Simulation summary

HSE06 band edges on the r2SCAN+rVV10 line-up predicts that a polar Pca2_1 Hf₀.₅Zr₀.₅O₂(001) slab between the (110) faces of two tungsten electrodes shorted together (8 cation planes thick, ordered alloy, bcc W strained to fit the film, abrupt single-domain model, polarization counted from cubic fluorite, with 1/2 O removed and 1/2 N added for each outermost cation at its top interface, polarized away from the top interface) (remark: this method missed its lab check) has a φBn at the interface where P points from the electrode into the film of 2.09 eV, a Schottky barrier for electrons ΦBn (P toward the contact) of 2.33 eV, a hole Schottky barrier height with polarization pointing away from the interface of 3.69 eV and a hole Schottky barrier height with polarization pointing toward the interface of 3.45 eV.
self-consistent HSE06 on r2SCAN+rVV10 geometries predicts that a shorted capacitor of wurtzite AlN (0001) between Pt(111) electrodes (8 cation planes thick, fcc Pt strained to fit the film, abrupt single-domain model) (remark: the same calculation in HSE06 missed its lab check; an electrode reconstructed; a hybrid is unreliable in the metal) has a φBn at the interface where P points from the electrode into the film of 3.88 eV, a Schottky barrier for electrons ΦBn (P toward the contact) of 3.77 eV, a hole Schottky barrier height with polarization pointing away from the interface of 1.79 eV and a hole Schottky barrier height with polarization pointing toward the interface of 1.89 eV.
spin-polarized r2SCAN+rVV10 on geometries relaxed without spin predicts that a short-circuited HfN(111)/Hf₀.₅Zr₀.₅O₂(001)/HfN(111) capacitor with a polar Pca2_1 film and Hf-terminated electrodes (8 cation planes thick, ordered alloy, rock-salt HfN strained to fit the film, abrupt single-domain model, polarization counted from cubic fluorite) (remark: the same calculation in HSE06 missed its lab check; the electrode is strained by up to 5.3%; the film became distorted at an interface) has a φBn at the interface where P points from the electrode into the film of 0.86 eV, a Schottky barrier for electrons ΦBn (P toward the contact) of 0.53 eV, a hole Schottky barrier height with polarization pointing away from the interface of 3.72 eV and a hole Schottky barrier height with polarization pointing toward the interface of 4.05 eV.
PBEsol with a finer k-mesh on r2SCAN+rVV10 geometries predicts that a shorted capacitor of tetragonal (P4mm) BaTiO3 (001) between MoO2-ended SrMoO3(001) electrodes (17 cation planes thick, ending in BaO, cubic perovskite SrMoO3 strained to fit the film, abrupt single-domain model) (remark: the same calculation in HSE06 missed its lab check; carriers spilled into the film in r2SCAN+rVV10, so barriers and fields reflect a pinned band edge, not the interface) has a φBn at the interface where P points from the electrode into the film of 0.17 eV, a Schottky barrier for electrons ΦBn (P toward the contact) of -0.27 eV, a hole Schottky barrier height with polarization pointing away from the interface of 1.64 eV and a hole Schottky barrier height with polarization pointing toward the interface of 2.08 eV.
r2SCAN+rVV10 gives a w-AlN(0001) capacitor (Ir(110) electrodes, shorted, V = 0) (8 cation planes thick, fcc Ir strained to fit the film, abrupt single-domain model) (remark: the same calculation in HSE06 missed its lab check) a φBn at the interface where P points from the electrode into the film of 3.34 eV, a Schottky barrier for electrons ΦBn (P toward the contact) of 2.80 eV, a hole Schottky barrier height with polarization pointing away from the interface of 1.57 eV and a hole Schottky barrier height with polarization pointing toward the interface of 2.11 eV.
RPBE on r2SCAN+rVV10 geometries gives tetragonal (P4mm) PbTiO₃(001) sandwiched between short-circuited Pd(001) electrodes (16 cation planes thick, ending in TiO2 below and PbO above, fcc Pd strained to fit the film, abrupt single-domain model, polarized away from the top interface) (remark: the same calculation in HSE06 missed its lab check; carriers spilled into the film in r2SCAN+rVV10, so barriers and fields reflect a pinned band edge, not the interface) a φBn at the interface where P points from the electrode into the film of 1.26 eV, a Schottky barrier for electrons ΦBn (P toward the contact) of -0.10 eV, a hole Schottky barrier height with polarization pointing away from the interface of 0.42 eV and a hole Schottky barrier height with polarization pointing toward the interface of 1.77 eV.
PBEsol with a finer k-mesh on r2SCAN+rVV10 geometries gives a short-circuited IrAl/PbTiO₃/IrAl (001) heterostructure with Ir-terminated IrAl and with PbTiO₃ in the tetragonal P4mm phase (16 cation planes thick, ending in TiO2 below and PbO above, CsCl-type IrAl strained to fit the film, abrupt single-domain model, polarized toward the top interface) (remark: the same calculation in HSE06 missed its lab check; the electrode is strained by up to 8.3%) a φBn at the interface where P points from the electrode into the film of 0.68 eV, a Schottky barrier for electrons ΦBn (P toward the contact) of 0.65 eV, a hole Schottky barrier height with polarization pointing away from the interface of 1.02 eV and a hole Schottky barrier height with polarization pointing toward the interface of 1.05 eV.
TASK on r2SCAN+rVV10 geometries predicts that a polar Pca2_1 Hf₀.₅Zr₀.₅O₂(111) slab between the (0001) faces of two titanium electrodes shorted together (6 cation planes thick, ordered alloy, hcp Ti strained to fit the film, abrupt single-domain model, polarization counted from cubic fluorite) (remark: the same calculation in HSE06 missed its lab check; the electrode is strained by up to 7.9%; an electrode reconstructed) has a φBn at the interface where P points from the electrode into the film of 1.23 eV, a Schottky barrier for electrons ΦBn (P toward the contact) of 1.41 eV, a hole Schottky barrier height with polarization pointing away from the interface of 4.07 eV and a hole Schottky barrier height with polarization pointing toward the interface of 3.89 eV.
r2SCAN+rVV10 gives tetragonal (P4mm) KNbO₃(001) sandwiched between short-circuited Al(001) electrodes (16 cation planes thick, ending in NbO2 below and KO above, fcc Al strained to fit the film, abrupt single-domain model, polarized away from the top interface) (remark: the same calculation in HSE06 missed its lab check; an electrode reconstructed; sensitive to the k-mesh; carriers spilled into the film in r2SCAN+rVV10, so barriers and fields reflect a pinned band edge, not the interface) a φBn at the interface where P points from the electrode into the film of -0.05 eV, a Schottky barrier for electrons ΦBn (P toward the contact) of -0.45 eV, a hole Schottky barrier height with polarization pointing away from the interface of 2.02 eV and a hole Schottky barrier height with polarization pointing toward the interface of 2.42 eV.
HSE06 band edges on the r2SCAN+rVV10 line-up predicts that a w-GaN(0001) capacitor (Ni(111) electrodes, shorted, V = 0) (8 cation planes thick, fcc Ni strained to fit the film, abrupt single-domain model) (remark: this method missed its lab check; in GaN, electron barriers came out too high and hole barriers too low) has a φBn at the interface where P points from the electrode into the film of 1.24 eV, a Schottky barrier for electrons ΦBn (P toward the contact) of 1.78 eV, a hole Schottky barrier height with polarization pointing away from the interface of 1.99 eV and a hole Schottky barrier height with polarization pointing toward the interface of 1.45 eV.
PBEsol with a finer k-mesh on r2SCAN+rVV10 geometries gives a shorted capacitor of polar (Pca21) Hf0.5Zr0.5O2 (111) between Ru(0001) electrodes (6 cation planes thick, ordered alloy, hcp Ru strained to fit the film, abrupt single-domain model, polarization counted from cubic fluorite, with 1/2 O removed for each outermost cation at its top interface, polarized toward the top interface) (remark: the same calculation in HSE06 missed its lab check) a φBn at the interface where P points from the electrode into the film of 1.48 eV, a Schottky barrier for electrons ΦBn (P toward the contact) of 1.34 eV, a hole Schottky barrier height with polarization pointing away from the interface of 2.54 eV and a hole Schottky barrier height with polarization pointing toward the interface of 2.67 eV.
PBEsol with a finer k-mesh on r2SCAN+rVV10 geometries gives a shorted capacitor of polar (Pca21) Hf0.5Zr0.5O2 (111) between Si-ended CoSi2(111) electrodes (6 cation planes thick, ordered alloy, fluorite-type CoSi2 strained to fit the film, abrupt single-domain model, polarization counted from cubic fluorite) (remark: the same calculation in HSE06 missed its lab check) a φBn at the interface where P points from the electrode into the film of 1.22 eV, a Schottky barrier for electrons ΦBn (P toward the contact) of 1.28 eV, a hole Schottky barrier height with polarization pointing away from the interface of 2.83 eV and a hole Schottky barrier height with polarization pointing toward the interface of 2.77 eV.
r2SCAN+rVV10 gives a w-Al₀.₆₇Sc₀.₃₃N(0001) capacitor (Al(111) electrodes, shorted, V = 0) (8 cation planes thick, ordered alloy with zigzag chains of the rarer cation, fcc Al strained to fit the film, abrupt single-domain model, with 1/3 O added for each outermost cation at its top interface, polarized toward the top interface) (remark: the same calculation in HSE06 missed its lab check; an electrode reconstructed) a φBn at the interface where P points from the electrode into the film of 0.90 eV, a Schottky barrier for electrons ΦBn (P toward the contact) of 0.77 eV, a hole Schottky barrier height with polarization pointing away from the interface of 2.39 eV and a hole Schottky barrier height with polarization pointing toward the interface of 2.52 eV.
HSE06 band edges on the r2SCAN+rVV10 line-up predicts that a shorted capacitor of wurtzite Al0.67Sc0.33N (0001) between W-ended WN(0001) electrodes (8 cation planes thick, ordered alloy with zigzag chains of the rarer cation, NiAs-type WN strained to fit the film, abrupt single-domain model) (remark: this method missed its lab check) has a φBn at the interface where P points from the electrode into the film of 0.94 eV, a Schottky barrier for electrons ΦBn (P toward the contact) of 1.88 eV, a hole Schottky barrier height with polarization pointing away from the interface of 3.33 eV and a hole Schottky barrier height with polarization pointing toward the interface of 2.39 eV.
RPBE on r2SCAN+rVV10 geometries gives a shorted capacitor of monoclinic (P21/c) ZrO2 (001) between Ru(0001) electrodes (8 cation planes thick, clamped to the polar phase's lattice, twofold axis a along the polar phase's long axis, hcp Ru strained to fit the film, abrupt single-domain model) (remark: the same calculation in HSE06 missed its lab check; the electrode is strained by up to 5.5%) an interfacial EC − EF (top and bottom average) of 0.99 eV and a hole Schottky barrier φp (top and bottom interface average) of 2.76 eV.
spin-polarized r2SCAN+rVV10 on geometries relaxed without spin predicts that a shorted LaNiO₃(001)/BaTiO₃(001)/LaNiO₃(001) MFM stack (tetragonal P4mm ferroelectric, LaO electrode termination) (17 cation planes thick, ending in TiO2, cubic perovskite LaNiO3 strained to fit the film, abrupt single-domain model) (remark: the same calculation in HSE06 missed its lab check; carriers spilled into the film in r2SCAN+rVV10, so barriers and fields reflect a pinned band edge, not the interface) has a φBn at the interface where P points from the electrode into the film of 0.38 eV, a Schottky barrier for electrons ΦBn (P toward the contact) of -0.31 eV, a hole Schottky barrier height with polarization pointing away from the interface of 1.82 eV and a hole Schottky barrier height with polarization pointing toward the interface of 2.51 eV.
spin-polarized r2SCAN+rVV10 on geometries relaxed without spin gives a slab of hexagonal wurtzite Al₀.₆₇Sc₀.₃₃N(0001) in contact on both sides with the (0001) surface of short-circuited titanium electrodes (8 cation planes thick, ordered alloy with zigzag chains of the rarer cation, hcp Ti strained to fit the film, single domain) (remark: the same calculation in HSE06 missed its lab check; an electrode reconstructed; an interface reacted) a φBn at the interface where P points from the electrode into the film of 0.85 eV, a Schottky barrier for electrons ΦBn (P toward the contact) of 1.13 eV, a hole Schottky barrier height with polarization pointing away from the interface of 2.39 eV and a hole Schottky barrier height with polarization pointing toward the interface of 2.11 eV.
PBEsol with a finer k-mesh on r2SCAN+rVV10 geometries predicts that a short-circuited ZrN(111)/HfO₂(001)/ZrN(111) capacitor with a polar Pca2_1 film and N-terminated electrodes (8 cation planes thick, rock-salt ZrN strained to fit the film, abrupt single-domain model, polarization counted from cubic fluorite) (remark: the same calculation in HSE06 missed its lab check; the electrode is strained by up to 6.9%; an electrode reconstructed) has a φBn at the interface where P points from the electrode into the film of 2.33 eV, a Schottky barrier for electrons ΦBn (P toward the contact) of 3.47 eV, a hole Schottky barrier height with polarization pointing away from the interface of 2.12 eV and a hole Schottky barrier height with polarization pointing toward the interface of 0.98 eV.
RPBE on r2SCAN+rVV10 geometries predicts that the short-circuited TiN(111)/wz-Al₀.₆₇Sc₀.₃₃N(0001)/TiN(111) heterostructure with each electrode terminated by its Ti plane (8 cation planes thick, ordered alloy with zigzag chains of the rarer cation, at -2% biaxial strain, rock-salt TiN strained to fit the film, abrupt single-domain model) (remark: the same calculation in HSE06 missed its lab check; the electrode is strained by up to 7.5%) has a φBn at the interface where P points from the electrode into the film of 0.81 eV, a Schottky barrier for electrons ΦBn (P toward the contact) of 1.93 eV, a hole Schottky barrier height with polarization pointing away from the interface of 2.49 eV and a hole Schottky barrier height with polarization pointing toward the interface of 1.37 eV.
RPBE on r2SCAN+rVV10 geometries predicts that a w-GaN(0001) capacitor (Cu(111) electrodes, shorted, V = 0) (8 cation planes thick, fcc Cu strained to fit the film, abrupt single-domain model) (remark: the same calculation in HSE06 missed its lab check; in GaN, electron barriers came out too high and hole barriers too low) has a φBn at the interface where P points from the electrode into the film of 0.87 eV, a Schottky barrier for electrons ΦBn (P toward the contact) of 0.96 eV, a hole Schottky barrier height with polarization pointing away from the interface of 1.15 eV and a hole Schottky barrier height with polarization pointing toward the interface of 1.06 eV.
LDA on r2SCAN+rVV10 geometries predicts that a shorted capacitor of tetragonal (P4mm) BaTiO3 (001) between Ni-ended NiAl(001) electrodes (16 cation planes thick, ending in TiO2 below and BaO above, CsCl-type NiAl strained to fit the film, abrupt single-domain model, polarized toward the top interface, reached by spontaneous reversal from the opposite polarity) (remark: the same calculation in HSE06 missed its lab check; a band edge is near the Fermi level in r2SCAN+rVV10, so carriers may spill into the film) has a φBn at the interface where P points from the electrode into the film of 0.17 eV, a Schottky barrier for electrons ΦBn (P toward the contact) of 0.06 eV, a hole Schottky barrier height with polarization pointing away from the interface of 1.60 eV and a hole Schottky barrier height with polarization pointing toward the interface of 1.72 eV.
RPBE on r2SCAN+rVV10 geometries predicts that a polar Pca2_1 Hf₀.₅Zr₀.₅O₂(001) slab between the (110) faces of two molybdenum electrodes shorted together (8 cation planes thick, ordered alloy, bcc Mo strained to fit the film, abrupt single-domain model, polarization counted from cubic fluorite, with 1/2 N added for each outermost cation at its top interface, polarized away from the top interface) (remark: the same calculation in HSE06 missed its lab check) has a φBn at the interface where P points from the electrode into the film of 1.33 eV, a Schottky barrier for electrons ΦBn (P toward the contact) of 1.34 eV, a hole Schottky barrier height with polarization pointing away from the interface of 2.83 eV and a hole Schottky barrier height with polarization pointing toward the interface of 2.82 eV.
TASK on r2SCAN+rVV10 geometries predicts that a thin-film AlN(0001) capacitor (wurtzite phase, IrO₂-terminated SrIrO₃(001) electrodes, short-circuited) (8 cation planes thick, cubic perovskite SrIrO3 strained to fit the film, single domain) (remark: the same calculation in HSE06 missed its lab check; an electrode reconstructed; an interface reacted) has a φBn at the interface where P points from the electrode into the film of 4.35 eV, a Schottky barrier for electrons ΦBn (P toward the contact) of 3.81 eV, a hole Schottky barrier height with polarization pointing away from the interface of 1.64 eV and a hole Schottky barrier height with polarization pointing toward the interface of 2.19 eV.
HSE06 band edges on the r2SCAN+rVV10 line-up gives a shorted capacitor of tetragonal (P4mm) PbTiO3 (001) between SrO-ended SrRuO3(001) electrodes (17 cation planes thick, ending in TiO2, at -1% biaxial strain, cubic perovskite SrRuO3 strained to fit the film, abrupt single-domain model) (remark: this method missed its lab check; sensitive to spin; carriers spilled into the film in r2SCAN+rVV10, so barriers and fields reflect a pinned band edge, not the interface) a φBn at the interface where P points from the electrode into the film of 2.05 eV, a Schottky barrier for electrons ΦBn (P toward the contact) of 0.25 eV, a hole Schottky barrier height with polarization pointing away from the interface of 0.78 eV and a hole Schottky barrier height with polarization pointing toward the interface of 2.58 eV.
PBEsol on r2SCAN+rVV10 geometries gives a shorted SrRuO₃(001)/BaTiO₃(001)/SrRuO₃(001) MFM stack (tetragonal P4mm ferroelectric, SrO electrode termination) (17 cation planes thick, ending in TiO2, at -0.6% biaxial strain, cubic perovskite SrRuO3 strained to fit the film, abrupt single-domain model) (remark: the same calculation in HSE06 missed its lab check; sensitive to spin; a band edge may be pinned at the Fermi level) a φBn at the interface where P points from the electrode into the film of 0.90 eV, a Schottky barrier for electrons ΦBn (P toward the contact) of 0.10 eV, a hole Schottky barrier height with polarization pointing away from the interface of 0.92 eV and a hole Schottky barrier height with polarization pointing toward the interface of 1.71 eV.
TASK on r2SCAN+rVV10 geometries gives the short-circuited ZrN(111)/wz-Al₀.₆₇Sc₀.₃₃N(0001)/ZrN(111) heterostructure with each electrode terminated by its N plane (8 cation planes thick, ordered alloy with zigzag chains of the rarer cation, rock-salt ZrN strained to fit the film, abrupt single-domain model) (remark: the same calculation in HSE06 missed its lab check; an electrode reconstructed) a φBn at the interface where P points from the electrode into the film of 2.45 eV, a Schottky barrier for electrons ΦBn (P toward the contact) of 1.59 eV, a hole Schottky barrier height with polarization pointing away from the interface of 1.32 eV and a hole Schottky barrier height with polarization pointing toward the interface of 2.18 eV.
RPBE on r2SCAN+rVV10 geometries gives a shorted capacitor of wurtzite AlN (0001) between C-ended TiC(111) electrodes (8 cation planes thick, rock-salt TiC strained to fit the film, abrupt single-domain model) (remark: the same calculation in HSE06 missed its lab check) a φBn at the interface where P points from the electrode into the film of 1.08 eV, a Schottky barrier for electrons ΦBn (P toward the contact) of 3.56 eV, a hole Schottky barrier height with polarization pointing away from the interface of 3.32 eV and a hole Schottky barrier height with polarization pointing toward the interface of 0.84 eV.
PBEsol on r2SCAN+rVV10 geometries gives the short-circuited TiN(111)/wz-AlN(0001)/TiN(111) heterostructure with each electrode terminated by its Ti plane (6 cation planes thick, rock-salt TiN strained to fit the film, abrupt single-domain model) (remark: the same calculation in HSE06 missed its lab check; the film is so thin that its interfaces distort its middle; sensitive to spin) a φBn at the interface where P points from the electrode into the film of 1.83 eV, a Schottky barrier for electrons ΦBn (P toward the contact) of 2.05 eV, a hole Schottky barrier height with polarization pointing away from the interface of 2.40 eV and a hole Schottky barrier height with polarization pointing toward the interface of 2.18 eV.
LDA on r2SCAN+rVV10 geometries predicts that a Pca2_1 ZrO₂(001) ferroelectric capacitor with Si-terminated CoSi₂(001) electrodes under short-circuit boundary conditions (8 cation planes thick, fluorite-type CoSi2 strained to fit the film, abrupt single-domain model, polarization counted from cubic fluorite) (remark: the same calculation in HSE06 missed its lab check) has a φBn at the interface where P points from the electrode into the film of 1.09 eV, a Schottky barrier for electrons ΦBn (P toward the contact) of 1.08 eV, a hole Schottky barrier height with polarization pointing away from the interface of 2.69 eV and a hole Schottky barrier height with polarization pointing toward the interface of 2.69 eV.
TASK on r2SCAN+rVV10 geometries gives a shorted capacitor of polar (Pca21) Hf0.5Zr0.5O2 (001) between Ti-ended TiN(111) electrodes (8 cation planes thick, ordered alloy, rock-salt TiN strained to fit the film, abrupt single-domain model, polarization counted from cubic fluorite, with 1/6 O added for each outermost cation at its top interface, polarized toward the top interface) (remark: the same calculation in HSE06 missed its lab check; sensitive to spin) a φBn at the interface where P points from the electrode into the film of 1.10 eV, a Schottky barrier for electrons ΦBn (P toward the contact) of 1.02 eV, a hole Schottky barrier height with polarization pointing away from the interface of 4.23 eV and a hole Schottky barrier height with polarization pointing toward the interface of 4.31 eV.
PBEsol on r2SCAN+rVV10 geometries predicts that tetragonal (P4mm) PbTiO₃(001) sandwiched between short-circuited Cu(001) electrodes (17 cation planes thick, ending in PbO, fcc Cu strained to fit the film, abrupt single-domain model) (remark: the same calculation in HSE06 missed its lab check; the electrode is strained by up to 8.7%; a band edge is near the Fermi level in r2SCAN+rVV10, so carriers may spill into the film) has a φBn at the interface where P points from the electrode into the film of 1.15 eV, a Schottky barrier for electrons ΦBn (P toward the contact) of 0.13 eV, a hole Schottky barrier height with polarization pointing away from the interface of 0.51 eV and a hole Schottky barrier height with polarization pointing toward the interface of 1.53 eV.
HSE06 band edges on the r2SCAN+rVV10 line-up predicts that a shorted capacitor of tetragonal (P4mm) PbTiO3 (001) between Pt(001) electrodes (17 cation planes thick, ending in TiO2, fcc Pt strained to fit the film, abrupt single-domain model) (remark: this method missed its lab check) has a φBn at the interface where P points from the electrode into the film of 1.29 eV, a Schottky barrier for electrons ΦBn (P toward the contact) of 0.80 eV, a hole Schottky barrier height with polarization pointing away from the interface of 1.63 eV and a hole Schottky barrier height with polarization pointing toward the interface of 2.12 eV.